Calculated properties

WNbTaC₃ (space group I4mm) was studied in PET-MAD-S 1.6 (machine-learned potential), where its Hill shear modulus equals 128.4 GPa, its VRH Young's modulus equals 333.7 GPa, its stiffness matrix element C11 equals 465.4 GPa, its stiffness matrix element C12 equals 277.8 GPa, its stiffness matrix element C13 equals 125.2 GPa and its stiffness matrix element C33 equals 511.4 GPa.
Within PBEsol, NbTaK₂O₆ (space group P4/mmm) is found to have a Hill shear modulus of 124.4 GPa, a VRH Young's modulus of 308.4 GPa, a stiffness matrix element C11 of 354.1 GPa, a stiffness matrix element C12 of 159.5 GPa, a stiffness matrix element C13 of 77.37 GPa and a stiffness matrix element C33 of 437.1 GPa.